| crystal | symmetry | system | method | result |
|---|---|---|---|---|
| Sr3AuIn3Ge2 | P-62m | (10-10)-oriented surface, 19.6 Å thin film | r2SCAN | vacuum work function 2.79 eV |
| Mg2MnI6 | P-31m | nanosheet, 2L | LDA | magnetization M 0.56 μB per atom |
| CsHgBrI2 | P21/m | (110)-oriented surface, 10.2 Å thin film | LDA | ionisation energy 6.55 eV |
| LiN3 | R-3m | (11-20)-oriented surface, 6.5 Å thin film | HSE06 | E_surf 0.08 J/m² |